DFT results

We ran PBE on BiSb3PO4Cl (space group Cm, No. 8) (remark: doubtful: the cell and its end members may not have kept one structure) and found that its ΔE_mix vs. C2/m Bi4PO4Cl and C2/m Sb4PO4Cl is -17.85 meV/atom.